{"formula": "one Ca atom on free-standing monolayer 1H-WS2 with two S vacancies, one in each face and as close as they can be", "case": "at the transition state for passing through", "xc": "r²SCAN+rVV10", "d_⊥ from the sheet mid-plane [Å]": 0.00, "Bader charge of Ca [e]": 1.08, "Hirshfeld moment on Ca [Bohr magnetons]": 0.00, "net spin magnetization [Bohr magnetons]": 0, "shortest Ca–W interatomic distance [Å]": 2.41, "shortest Ca–S interatomic distance [Å]": 2.99}
{"formula": "one Ti atom on a perfect, vacancy-free 1H-TaS2 ML sheet (freestanding)", "case": "relaxed adsorption geometry", "xc": "rev-vdW-DF2", "remark": "the same calculation in r2SCAN+rVV10 missed its lab check", "d_⊥ from the sheet mid-plane [Å]": 2.26}
{"formula": "lone nickel (Ni) atom on free-standing monolayer h-BN with a six-atom vacancy (one ring) singly H-terminated at each of 6 rim atoms", "case": "at the highest point of the minimum-energy path through the sheet", "xc": "r²SCAN+rVV10", "d_⊥ from the sheet mid-plane [Å]": 0.25, "Bader charge of Ni [e]": 0.12, "Hirshfeld moment on Ni [Bohr magnetons]": 0.00, "net spin magnetization [Bohr magnetons]": 0, "shortest Ni–H interatomic distance [Å]": 1.47, "shortest Ni–B interatomic distance [Å]": 1.95}
{"formula": "single tin atom on free-standing graphene with a triple vacancy", "case": "relaxed adsorption geometry", "xc": "r²SCAN+rVV10", "remark": "this method missed its lab check", "d_⊥ from the sheet mid-plane [Å]": 1.28}